First-principles data

## Si(111), with one H on each top Si atom, reaction Si-H* + Hf(NEtMe)4 → Si-Hf(NEtMe)3* + HNEtMe (ligand exchange on a hydrogen-ended surface), 1.15 nm² cell
rev-vdW-DF2//r2SCAN+rVV10 results
remark: not checked against measurements
adsorption energy before reaction (negative if bound): -0.72 eV
net reaction energy including product desorption, from separated reactants to separated products: 0.02 eV
ΔE<sub>rxn</sub> from the separated reactants to the separated products, at the most favourable site found: -0.32 eV
pre-desorption reaction energy, from separated reactants to adsorbed products: -0.25 eV
desorption energy of the gas-phase product: 0.28 eV